First-principles data

SiO$_{2}$(101) (α-cristobalite, 4.9 single silanols/nm²), band of the O-H stretch of hydrogen-bonded OH bonded to Si (the lower in wavenumber of 2 such; one mode per cell) at the reacting site after the step Hf-O-H* + GaMe3 → Hf-O-GaMe2* + CH4 (earlier: HfCl4 binds at O-H and loses Cl as HCl, then H2O replaces the grafted group's Cl with OH, releasing HCl (three times)), 1.6 nm² supercell by r²SCAN+rVV10 (remark: such values missed their lab check in r2SCAN+rVV10; the product may have lower forms; rough for a hydrogen-bonded group) → Morse estimate of the anharmonic vibrational wave number 2713 cm⁻¹